Computed values

| crystal | space group | case | method | lattice parameter a [Å] | lattice parameter b [Å] | c-axis lattice parameter [Å] | mean distance between the dopant and its 4 nearest neighbours [Å] | relative change in volume per atom [%] |
|---|---|---|---|---|---|---|---|---|
| orthorhombic Pd2USi2 | No. 69 | Zn_Pd center, 1 in 12 | DFT-PBEsol | 5.659 | 5.656 | 10.25 | 2.475 | 0.066 |